Al(dmap)(CH3)2 adsorbed on Al-terminated θ-CuAl2(001), dmap: 1-dimethylamino-2-propoxide
functional: detailed balance with unit sticking on r²SCAN+rVV10//rev-vdW-DF2
remark: the same calculation in rev-vdW-DF2 missed its lab check on binding energies
log10 of the desorption rate constant in s⁻¹ (200 °C): 0.4
log10 of the desorption rate constant in s⁻¹ (300 °C): 3.6
log10 of the desorption rate constant in s⁻¹ (400 °C): 5.7

Ni substituting for one Al atom at a depth of 2.1 Å in Al/Ni-terminated NiAl(110)
functional: rev-vdW-DF2
remark: this method missed its lab check on pure metals
substitution energy (Ni taken from ferromagnetic solid Ni, Al returned to solid Al): 1.16 eV
segregation energy (from the like site 4.2 Å deep, negative if this site is favored): 0.08 eV

amorphous InGaZnO₄ (a-InGaZnO₄), Zn atom (bonded to 4 O at 1.92 to 2.02 Å), defect-free, melt-quenched sample 7
functional: r2SCAN meta-GGA
remark: such values missed their lab check; a learned potential made the glass; the sign means little, as η is near 1
quadrupole coupling C_Q of ⁶⁷Zn: -25.7 MHz
field-gradient asymmetry η: 0.96

platinum (111) surface, bare before adsorption, with 3.7 × 10¹⁴ O atoms/cm² adsorbed, 0.80 nm² supercell
functional: r²SCAN+rVV10
remark: from a provisional projection; r2SCAN+rVV10's magnetism here may be an artefact
mean ICOHP of the intact back bonds to Pt before the modification (surface Pt bonded to 1 O of the added atoms): -1.08 eV
mean ICOHP of the intact back bonds to Pt after the modification (surface Pt bonded to 1 O of the added atoms): -0.97 eV

copper (110) surface, bare before adsorption, with 11.2 × 10¹⁴ Br atoms/cm² adsorbed, removal of one surface atom as Cu(g), 0.72 nm² supercell
functional: r²SCAN+rVV10
remark: not checked against measurements; a rebuilt layer, which a real surface needn't reach; an upper bound
removal energy (at the easiest site found, with any ligands taken from the surface): 4.30 eV

beta-N₄Si₃ (P6₃/m, hexagonal), nitrogen self-interstitial (Nᵢ), spin state with total moment 0 μB for defect charge +1 and 1 μB for defect charge 0
functional: DD-r²SCAN
remark: such values missed their lab check
vertical emission energy if radiative (electron capture at charge +1): 4.18 eV
vertical photoionization energy (electron release from charge 0): 6.43 eV
vertical emission energy if radiative (hole capture at charge 0): 0.52 eV
vertical photoionization energy (hole release from charge +1): 2.77 eV

the reaction SiH4* + F* → SiH3* + HF* on Si-terminated MnP-type RhSi(011) (axes b < a < c)
functional: harmonic transition-state theory on r²SCAN+rVV10//rev-vdW-DF2
remark: the same calculation in rev-vdW-DF2 missed its lab check on barriers; only an estimate, as no saddle converged
log10 of the forward rate constant in s⁻¹ (200 °C, per site at unit coverages): 2.2
log10 of the forward rate constant in s⁻¹ (300 °C, per site at unit coverages): 4.0
log10 of the forward rate constant in s⁻¹ (400 °C, per site at unit coverages): 5.2
log10 of the backward rate constant in s⁻¹ (300 °C, per site at unit coverages): 9.1

monoclinic HfO2 (P21/c), Ti on Hf's site, charge -2, spin 1, about C1 symmetry, nucleus: Hf with 7 O at 1.97 to 2.29 Å, 3.92 Å from the atom with the most spin
functional: r²SCAN on HSE06 geometries
net spin on the atom (in its Voronoi cell): 0.012 electrons

zincblende AlAs, hydrogen–oxygen complex (Hᵢ–O(As)), charge 0, Cs symmetry, local vibrational mode: the 6th highest of 10 found about its light atoms, mostly of atoms other than the defect's H and O, in a phonon gap
functional: r2SCAN meta-GGA
remark: further local modes may be missing
share of the mode's kinetic energy (on an Al 1.88 Å from the defect's O, the higher in share of 2 such): 0.21
share of the mode's kinetic energy (on an Al 1.88 Å from the defect's O, the lower in share of 2 such): 0.20
share of the mode's kinetic energy (on an Al 1.86 Å from the defect's H): 0.11
share of the mode's kinetic energy (on a nearby Al, the higher in share of 2 such): 0.11
share of the mode's kinetic energy (on a nearby Al, the lower in share of 2 such): 0.10
share of the mode's kinetic energy (on a nearby As, the higher in share of 2 such): 0.04

diamond cubic Si, nickel–sulfur complex (Niᵢ–S(Si)), net magnetization 1 μB (q = +1), 0 μB (q = 0), metastable geometry for q = +1
functional: r2SCAN meta-GGA
remark: it has rearranged away from the named sites; from an extrapolated curve; such barriers missed their lab check, and real ones can be far lower
classical capture barrier from the configuration-coordinate curves (hole capture at charge 0): 0.01 eV

a-Al₂O₃ with an OH site density of 7.2 sites/nm², reaction O-H* + MoO2Cl2 → O-MoO2Cl* + HCl at a full inhibitor layer of hexanethiol (bound by HexSH + OH* → C6H13S* + H2O; 4.5 per nm²), surface cell area 1.11 nm²
functional: HSE06-D3(BJ)//r²SCAN+rVV10
remark: not checked against measurements; one patch of a glass that a learned potential made; the slab has a lower form
transition-state energy (relative to the separated reactants): 0.96 eV
activation barrier (from the adsorbed state): 1.70 eV
reaction energy (from the separated reactants to the adsorbed products): 0.42 eV
reaction energy (from the separated reactants to the separated products): 0.19 eV

Ir (fcc) sigma-9 (221)[11̄0] symmetric tilt boundary containing Mn, 1 solute atom per 0.89 nm²
functional: RPBE
remark: the same calculation in r2SCAN missed its lab check
segregation energy from a substitutional site in bulk Ir (negative if bound) (most stable site): -0.10 eV

bare Ag(111), ordered monolayer of the phosphonic acid C4H11O3P (R-PO(OH)2 → RPO3H* + ½ H2, R = butyl), 3.97 molecules per nm², 2 per cell
functional: r²SCAN+rVV10 on rev-vdW-DF2 geometries
remark: this kind of calculation missed its lab check; such changes were mostly too negative
change in work function on coating: -0.54 eV

gaseous [WEt5]2
functional: ωB97M(2)//PBE0-D3(BJ)
remark: a ground state's spin is unsure
energy of the triplet relative to the singlet: 5.3 kJ/mol

reaction in which OH⁻, accompanied by N(CH₃)₄⁺, splits the Si–N bond of the silicon nitride model fragment Si(OH)₃-NHSiH₃ in an aqueous medium, explicit solvation by 3 extra waters, 1 molar etchant in preassociated form, associative channel
functional: ωB97M-V/C-PCM//B3LYP-D4
remark: this method missed its lab check
Gibbs energy of the reactant complex relative to the separated reactants (25 °C): -33.2 kJ/mol
Gibbs energy of the first transition state relative to the separated reactants (Si-O forms, 25 °C): 26.6 kJ/mol
Gibbs energy of the first intermediate relative to the separated reactants (adduct, 25 °C): 1.2 kJ/mol
Gibbs energy of the second transition state relative to the separated reactants (H transfer, 25 °C): 33.2 kJ/mol
Gibbs energy of the second intermediate relative to the separated reactants (adduct, 25 °C): 25.3 kJ/mol
Gibbs energy of the product complex relative to the separated reactants (25 °C): -51.2 kJ/mol

SZn (F4̄3m, cubic), antiphase domain boundary on (110), laterally translated relative to the ideal structure, repeat distance of 30 Å
functional: HSE06 on r²SCAN geometries
remark: not checked against measurements
calculated band gap narrowing: 1.838 eV
valence band edge relative to the perfect crystal's: 1.431 eV
conduction band edge relative to the perfect crystal's: -0.407 eV
calculated band gap without the fault: 3.376 eV

OH⁻ attack on a ZrF₃-OZr(OH)₃ cluster representing ZrO₂ with Zr–O bond rupture in aqueous medium, hydrolytic pathway, 1 M etchant, 3 added explicit waters
functional: ωB97M-V/C-PCM//B3LYP-D4
remark: this method missed its lab check; includes the metal's uptake of water; the metal may hold too few waters; forms with a further bridge, which can be much lower, were left out
Gibbs energy of the reactant complex relative to the separated reactants (25 °C): -191.1 kJ/mol
Gibbs energy of the transition state relative to the separated reactants (Zr-O breaks, 25 °C): -119.0 kJ/mol
Gibbs energy of the product complex relative to the separated reactants (25 °C): -179.9 kJ/mol

a-SiO₂ with an OH site density of 4.1 sites/nm², MoCl5 adsorbed on a full inhibitor layer of butanoic acid (bound by nPrCOOH + OH* → C4H7O2* + H2O; 3.4 per nm²), 1.45 nm² supercell, gas pressure 10 Pa
functional: transition-state theory on rev-vdW-DF2//r²SCAN+rVV10
remark: not checked against measurements; one patch of a glass that a learned potential made; the slab has a lower form; with estimated vibrations
log10 of the equilibrium fractional coverage by the intact molecule, ignoring reactions (400 °C): -5.7

Ce-doped m-HfO₂ (P21/c), 6.25 cat% Ce, film constrained in plane to the (001) net of the polar phase, biaxially strained by +1%, own lowest-energy orientation, alloy modeled by one Hf₃₀Ce₂O₆₄ SQS
functional: r2SCAN meta-GGA
remark: not checked against measurements
mean static permittivity (at fixed strain): 19.3
static permittivity normal to the film (at fixed strain, with its long axis along the film's normal and its twofold axis in the film's plane): 16.2
mean optical permittivity: 4.71
lowest principal static permittivity (at fixed strain): 15.9
middle principal static permittivity (at fixed strain): 20.8
highest principal static permittivity (at fixed strain): 21.2

Al(C₂H₅)I₂_ads → Al(C₂H₅)I_ads + I_ads on aluminum-terminated Al₃Ta(110)
functional: r²SCAN+rVV10//rev-vdW-DF2
remark: this method puts whole depositions too far uphill
reaction energy (each species adsorbed separately): 0.30 eV

Si₂V (P6₂22, hexagonal), silicon self-interstitial (Siᵢ)
functional: RPBE + defect scattering theory
remark: not checked against measurements; only the initial slope, as a whole at.% may add far less; another form has nearly the same energy
residual resistivity in the dilute limit (averaged over directions): 60.1 μΩ cm per at.%

bare Ru(0001), 1,2,4-triazole adsorbed, 1.01 nm² cell, gas at 10 Pa
functional: transition-state theory on rev-vdW-DF2//r²SCAN+rVV10
remark: this method missed its lab check on desorption
log10 of the equilibrium fractional coverage by the intact molecule, ignoring reactions (250 °C): -1.5

wurtzite AlN with 20.8% Sc on the cation sublattice, cell and ions relaxed to zero stress, single Al₃₈Sc₁₀N₄₈ SQS cell
functional: r2SCAN meta-GGA
remark: the same calculation in r2SCAN+rVV10 missed its lab check
electromechanical coupling kt²: 12.5 %

gas-phase dissociative electron attachment e⁻ + SiMe2(SMe) → SiMe(SMe) + CH3⁻
functional: B2GP-PLYP-D3(BJ)//ωB97X-D3(BJ)
remark: not checked against measurements
thermochemical threshold energy at 0 K: 2.18 eV

gas-phase reaction Si(CH3)3(OCH3) + Si(NH2)4 → Si(CH3)3(NH2) + Si(NH2)3(OCH3), second reactant: a molecular model of an amino group; surface modeled: silicon nitride
functional: PBE0-D3(BJ)//ωB97X-D3(BJ)
remark: not checked against measurements; part of the path wasn't followed, so the barrier may be higher
activation enthalpy at 298 K (from separated reactants, singlet path): 77.7 kJ/mol

Pca2_1 Hf₀.₅Zr₀.₅O₂ (001) slab in vacuum (2 cation layers), polar along c, alternating Hf/Zr cation planes, lateral lattice relaxed (areas as cut), bare surfaces named after the polarization direction as cut
functional: r²SCAN on r²SCAN+rVV10 geometries
remark: not checked against measurements
energy of the crystal that it was cut from relative to the bulk monoclinic (P21/c) phase: 55.3 meV per cation

AlN(101̄0) passivated with a single NH₂ on every outermost Al and a single H on every outermost N, etch step *Al + *NH2 + HF(g) → *Al-F + NH3(g) (HF turning NH2 into NH3), cell area 0.93 nm²
functional: r²SCAN+rVV10
remark: the saddle covers only a later part of the step; so low a frequency is only rough
lower bound on the transition state's imaginary frequency: 187 cm-1

gas-phase reaction Cu(acac)(vtms) → Cu(acac) + SiMe3(vinyl), acac: acetylacetonato, vtms: vinyltrimethylsilane
functional: r²SCAN-D4//PBE0-D3(BJ)
remark: this method missed its lab check
bond dissociation enthalpy at 298 K: 209.2 kJ/mol

CN₄Si₂ (Aea2, orthorhombic), aluminum interstitial defect (Alᵢ), μ_Al = -3.26 eV referenced to elemental Al
functional: r²SCAN with HSE06 band edges
remark: a lower state may be missing; the host itself is unstable; the chemical potentials are unsure; an unsure finite-size correction; not checked against measurements
formation energy with Fermi level at valence band top (charge +3): -1.10 eV
formation energy with Fermi level at valence band top (charge +2): 0.84 eV
formation energy with Fermi level at valence band top (charge -3): 18.06 eV
formation energy with Fermi level at valence band top (charge -4): 23.70 eV

Au_5 on graphene, most stable flat-lying geometry
functional: r²SCAN+rVV10
shortest Au-Au distance within the cluster: 2.59 Å
shortest distance to a surface C atom: 3.40 Å
net Bader charge on the cluster: 0.00 e
net Hirshfeld spin moment on the cluster: 0.8 μB
adhesion energy against the free cluster frozen in this shape (positive if bound): 1.02 eV

gas-phase reaction Ru(C2H5)Cp(CO)2 + SiH(NH2)3 → RuH(C2H5)(CO)2 + Si(NH2)3(cyclo[CHCHCHCHCH]), second reactant: a molecular model of a hydride on nitride; surface modeled: silicon nitride
functional: ωB97M-V//ωB97X-D3(BJ)
remark: not checked against measurements; the saddle lies below the separated products; another of the model's groups binds in the highest saddle, which may lie too low
activation enthalpy at 298 K (from separated reactants, singlet path): 155.6 kJ/mol

aqueous [Co(C2H2N3)(H2O)5]⁺, octahedral, quartet, ligand bound by 1 ring N; ligand, in any protonation state: 1,2,4-triazole
functional: B3LYP-D4/C-PCM with no outer waters
highest harmonic wavenumber: 3828 cm-1